Calculated properties

According to PBEsol, the (100) surface plane of AuCd-type NbPt (slab thickness = 9.2 Å) has an E_surf of 2.43 J/m^2.
At the BEEF-vdW level, the (110) surface plane of Sc2RuZn2 in #139 (slab thickness = 9.1 Å) (remark: doubtful: it includes the strain energy of another functional's geometry) shows an E_surf of 1.30 J/m^2.
According to LDA, the (110) surface plane of Ga2GeTe in #122 (slab thickness = 12.6 Å) (remark: doubtful: it includes the strain energy of another functional's geometry) has an E_surf of 0.68 J/m^2.
At the EAM (force field) level, the (100) surface plane of PtNi3 in #139 (slab thickness = 7.2 Å) shows an E_surf of 2.29 J/m^2.